First-principles data

crystal; case; method; remark; result
low-cristobalite SiO2(101) with 4.9 single silanol groups per square nanometre; "reaction O-HfI3* + H2O → O-HfI2(OH)* + HI (co-reactant's ligand exchange; following O-H* + HfI4 → O-HfI3* + HI; the grafted Hf is bonded to one O and one OH of the surface), slab model with a 1.63 nm² lateral cell"; r2SCAN+rVV10; -; d_Hf-O (new bond, final state) 1.97 Å
hydroxylated monoclinic ZrO2(-111), with 4.5 bridging OH per nm²; reaction O-H* + HfCp2Me2 → O-Hf(C5H5)2Me* + CH4 (HfCp2Me2 = bis(cyclopentadienyl)dimethylhafnium), 1.33 nm² cell; r2SCAN+rVV10; -; r(Hf–O) for the bond formed, product structure 1.93 Å
hydroxylated monoclinic HfO2(-111), with 2.3 terminal OH and 2.3 bridging OH per nm²; "reaction O-H* + (O)2Hf(NMe2)2* → (O)3Hf(NMe2)* + HNMe2 (later ligand exchange; following O-H* + Hf(NMe2)4 → O-Hf(NMe2)3* + HNMe2 and then O-H* + O-Hf(NMe2)3* → (O)2Hf(NMe2)2* + HNMe2; the grafted Hf is bonded to four O of the surface), 1.31 nm² cell"; r2SCAN+rVV10; may be largely strain; d_Hf-O (new bond, final state) 1.99 Å
amorphous Al2O3 with 7.2 OH per nm²; reaction O-H* + Hf(MeCp)2Me2 → O-Hf(MeCp)2Me* + CH4 (Hf(MeCp)2Me2 = dimethylbis(methylcyclopentadienyl)hafnium), 2.22 nm² cell; r2SCAN+rVV10; "one patch of a glass that a learned potential made; the slab has a lower form"; r(Hf–O) for the bond formed, product structure 1.93 Å